formula, symmetry, theory, remark, result
Fe2TiSi, Fm-3m, DFT (r2SCAN), -, elastic constant (C11) 491 GPa; elastic constant (C12) 132 GPa; elastic constant (C44) 166 GPa
RhPdPt4 intermetallic, Fddd, DFT (r2SCAN), -, formation energy -0.02 eV/atom
Ba2SiTe2Se2, P2_1/m, r2SCAN+rVV10, -, gap slope with pressure -50.6 meV/GPa; computed gap slope with log volume 1.53 eV; computed least direct gap slope with log volume 0.85 eV; hydrostatic bulk modulus 30.2 GPa
TiNiAu, I4mm, DFT (r2SCAN), "metallic, and in good metals electrons carry most of the heat", bulk over shear modulus 2.82; longitudinal sound speed 4.80 km/s; transverse sound speed 2.35 km/s; mean sound speed 2.64 km/s; Debye temperature 323 K; minimum lattice thermal conductivity 0.89 W/(m K)
lutetium nickel germanide (LuNiGe2), Cmcm, DFT (r2SCAN), -, "electrons per atom (filled shells, Ge 4s) 1.3; band centre from the Fermi level (filled shells, Ge 4s) -9.48 eV; electrons per atom (filled shells, Ge 4p) 2.9; band centre from the Fermi level (filled shells, Ge 4p) -3.99 eV"
TiMo3Fe8 intermetallic, P3m1, DFT (r2SCAN), -, states at the Fermi level 0.71 per eV per atom
nickel indium titanium selenide (NiInTiSe3), P2_1/m, hybrid DFT (HSE06), -, sizes of the largest moments within atomic spheres (Ni) 0.96 μB
potassium scandium protactinium telluride (K4Sc3PaTe8), R-3m, r2SCAN+rVV10, -, net magnetic moment 0.01 μB/atom
Sc6P3Se2S, C2/m, DFT (r2SCAN), -, volume 19.2 Å³/atom
Co2Rh5Pt5, C2/m, DFT (r2SCAN), -, formation energy -0.06 eV/atom
potassium nickel vanadium sulfide (K2NiVS4), Fddd, DFT (r2SCAN), -, mean spins with what they induce (Ni) 1 μB
scandium zinc germanide (ScZnGe2), I4/mmm, DFT (r2SCAN), -, reflectance (450 nm) 58 %; reflectance (550 nm) 58 %; reflectance (633 nm) 56 %; reflectance (650 nm) 55 %
lithium platinum silicide (Li3Pt2Si), I4_1/amd, DFT (r2SCAN), -, reflectance (450 nm) 47 %; reflectance (550 nm) 58 %; reflectance (633 nm) 63 %; reflectance (650 nm) 64 %
Tl3Pu2SbSe6, C2/m, r2SCAN+rVV10, -, mean electron effective mass 6.90 m_e
europium iron phosphide (EuFe2P2), I4/mmm, DFT (r2SCAN), -, bulk modulus 68 GPa
ScZrZn2Ga2 intermetallic, P-3m1, DFT (r2SCAN), -, field gradient Vzz (Sc) -3.19 ×10²¹ V/m²; field gradient's asymmetry (Sc) 0.00; quadrupole coupling size (Sc) 17.0 MHz; highest NQR line (Sc) 3.64 MHz; field gradient Vzz (Zr) -8.22 ×10²¹ V/m²; field gradient's asymmetry (Zr) 0.00
Mn3Rh4Zn intermetallic, Pmmm, DFT (r2SCAN), -, elastic constant (C44) 61.9 GPa; elastic constant (C55) 107 GPa; elastic constant (C66) 105 GPa
indium hafnium nitride (InHf4N3), P6_3/mmc, hybrid DFT (HSE06), -, computed band gap 0.00 eV
La2PdAl7 intermetallic, I4_1md, DFT (r2SCAN), -, interband ε2 (0.5 eV) 77; interband ε2 (0.75 eV) 51; interband ε2 (1 eV) 44; interband ε2 (1.25 eV) 35; interband ε2 (1.5 eV) 32; interband ε2 (2 eV) 26
Ti5Ta2FeCo2 intermetallic, P4/mbm, DFT (r2SCAN), -, formation energy -0.10 eV/atom
YPd2Al intermetallic, R-3m, DFT (r2SCAN), -, plasma frequency 6.14 eV; rms Fermi velocity 7.39 ×10⁵ m/s; resistivity times mean free path 10.3 ×10⁻¹⁶ Ω m²; lowest plasma frequency 4.43 eV; highest plasma frequency 6.84 eV; resistivity times mean free path along best axis 8.57 ×10⁻¹⁶ Ω m²
disilver hydrogen phosphate, P3_112, DFT (r2SCAN), -, "electrons per atom (filled shells, O 2p) 5.1; band centre from the valence band top (filled shells, O 2p) -4.18 eV"
strontium copper germanide (SrCu2Ge2), I4/mmm, DFT (r2SCAN), -, formation energy -0.40 eV/atom
triclinic RhBi2, -, r2SCAN+rVV10, -, nearest neighbours (Rh–Bi) 2.71 Å